Computed values

The etch step (*N)2SiF2 + CF4(g) → (*N)SiF3 + *N(CF3) (CF4 breaking the Si-N back bond; once the site has reacted with 1 HF; the site also has a dative bond to *NH2) on β-Si3N4(0001) surface with 6.0 F atoms and 6.0 NH groups per nm² (1.50 nm² cell) was studied in r2SCAN+rVV10, where its Si-F distance at the transition state (a bond that the reaction forms) equals 1.76 Å, its N-C distance at the transition state (a bond that the reaction forms) equals 2.52 Å, its F-C distance at the transition state (a bond that the reaction breaks) equals 2.11 Å, its Si-N distance at the transition state (a bond that the reaction breaks) equals 1.97 Å and its lower bound on the transition state's imaginary frequency equals 226 cm-1.